## tetragonal Hf2Pt3Pd(110) surface (P4mm, tetragonal), 4.8 Å thick film
PBEsol results
remark: doubtful
DOS within ~0.2 eV of EF: 0.559 states/eV per atom

## tetragonal CSi7 (P-4m2, tetragonal), point defect P_Si (site 2 of 4), substitution level 1/28
r2SCAN results
lattice parameter a: 3.661 angstrom
c lattice constant: 10.36 angstrom
mean distance between the dopant and its 4 nearest neighbours: 2.212 angstrom
volumetric strain based on volume per atom: -0.033 %

## Y4AuCu2Zn (R-3m), (10-10) surface, 4.3 Å film
PBEsol results
work function: 3.14 eV

## monoclinic ordered Hg0.75Cd0.25Te (Pc, monoclinic)
r2SCAN results
mass per unit volume: 7.154 g/cc
mean nearest-neighbour distance: 2.844 angstrom
lattice parameter a: 8.044 angstrom
lattice parameter b: 9.303 angstrom
c lattice constant: 8.050 angstrom
β angle of the conventional unit cell: 109.3 deg

## La2Rh4GaSn3 (P-4m2), neutral Rh vacancy (site 2 of 3), 30-atom cell, from the pure elements
r2SCAN+SOC results
remark: doubtful: it includes the strain energy of another functional's geometry
formation enthalpy: 1.03 eV

## orthorhombic YCoSn(100) surface (Pnma, orthorhombic), 7.2 Å thick film
PBEsol results
work function: 4.40 eV

## monoclinic PbCdSn2Se4 (P2/m, monoclinic), point defect Br_Se (next to 1 Cd, 2 Pb and 3 Sn), substitution level 1/16
PBEsol results
remark: doubtful
energy of substitution: -0.01 eV

## tetragonal Cu2ZnSnS4 (copper zinc tin sulfide) (I-4, tetragonal), point defect Be_Sn, substitution level 1/4
HSE06 results
theoretical energy gap between occupied and unoccupied states: 0.000 eV